Computed values

When a Si atom (bonded to 3 O at 1.62 to 1.64 Å and 1 Si at 2.32 Å; 1.4 Å from the defect's centre; 6.7 Å into the amorphous SiO2 from the other interface) at an O vacancy (charge 0; 6.2 Å into the amorphous SiO2 from the interface) in a stack of monoclinic-phase (001) HfO2 on top of a-SiO2 is calculated with r2SCAN ΔSCF on HSE06 geometries (remark: atoms' shifts narrowly missed their lab check; one small model of the interface; the frozen core made Si's shifts 12% too large in test molecules), the Si 2p BE shift (reference: mean peak position inside the amorphous SiO2, defect absent) is -1.12 eV.

We ran r2SCAN ΔSCF on HSE06 geometries on a Si atom (bonded to 4 O at 1.59 to 1.77 Å; 3.9 Å from the defect's centre; 3.0 Å into the amorphous SiO2 from the interface) at an O vacancy (charge +2; 4.6 Å into the amorphous SiO2 from the interface) in a stack of 4H-SiC(1-100) with an overlayer of SiO2 (remark: atoms' shifts narrowly missed their lab check; one small model of the interface; atoms move off their sites; the frozen core made Si's shifts 12% too large in test molecules; includes this model's interface dipole; not converged with the cell's size) and found that its EB(Si 2p) − ⟨EB⟩(Si 2p inside defect-free 4H-SiC) is 3.85 eV.

When a Si atom (bonded to 1 H at 1.52 Å, 1 O at 1.65 Å and 2 Si at 2.33 to 2.34 Å; bonded to the added H; 1.3 Å into the Si from the interface) at a regular Si-Si bond with added H and OH (charge 0; 1.0 Å into the Si from the interface) in a stack of nitrided SiO2 on (001) silicon is calculated with r2SCAN ΔSCF on HSE06 geometries (remark: atoms' shifts narrowly missed their lab check; one small model of the interface; the frozen core made Si's shifts 12% too large in test molecules), the Si 2p BE shift (zero at the mean line inside defect-free Si) is 1.23 eV.